SnZrBa3O7 [I4mm], neutral vacant Ba site (site 1 of 3), 24-site supercell
functional: DFT-PBE
average outward movement of the atoms coordinating the defect site: 0.056 Å
largest atomic shift in the host crystal: 0.111 Å

Ti2Pt2GeSi [R3m], (11-20) surface, 6.2 Å film
functional: DFT-PBEsol
specific surface energy: 2.2 J m-2

TiO2-II [Pbcn], (100) face, 9.1 Å thick film
functional: DFT-r2SCAN
specific surface energy: 1.5 J m-2
measured: TiO2 (rutile, P42/mnm): mean surface energy = 2.2 J/m² (calorimetry)

Al2PAs [P3m1], (11-20) face, 5.9 Å thick film
functional: HSE06@PBE
ionisation energy: 6.0 eV